When Cd3ZnTe2Se2 [Amm2] is calculated with GLLB-SC, the hole mass (harmonic mean over directions) is 0.205 m_e.